DFT results

monoclinic HgGeSe (space group P2$_1$/m), (100) surface, t$_{film}$ = 7.9 Å by DFT-PBEsol -> mean NN distance 2.694 Å, slab thickness between the outermost nuclei 6.602 Å, separation of the closest pair of atoms 2.586 Å
trigonal Pd$_{15}$SeTe$_{16}$ (space group P$\bar{3}$m1) by DFT-HSE06 -> density of electronic states g(E) within roughly 0.4 eV on either side of the Fermi level 0.444 states/eV per atom
BaNb7O9 (space group P4/mmm) by DFT-PBEsol -> density of electronic states g(E) within roughly 0.4 eV on either side of the Fermi level 0.273 states/eV per atom
monoclinic Zn$_2$Ga$_2$Al$_3$ (space group C2/m), (100) surface, t$_{film}$ = 5.7 Å by MACE-MPA-0 (machine-learned potential) -> surface energy γ 0.69 J m⁻²
chalcopyrite ZnSnN$_2$ by PET-OMat-S+D3(BJ) (machine-learned potential) -> volume per atom 13.6 Å3/atom
trigonal LiNbO$_3$, Te dopant on a Nb site (TeNb), 12.5% Te substitution by TM (remark: doubtful) -> net μ$_{spin}$ per cell 0.407 Bohr magnetons, largest local spin magnetic moment μ$_{spin}$ 0.074 Bohr magnetons
monoclinic Mn$_2$Pd$_3$Au$_6$ (space group C2/m), (100) surface, t$_{film}$ = 8.6 Å by DFT-r2SCAN -> net spin moment 0.86 μ_B/atom
Al2BP2As (space group I-4m2) by DFT-PBEsol -> theoretical energy gap 0.57 eV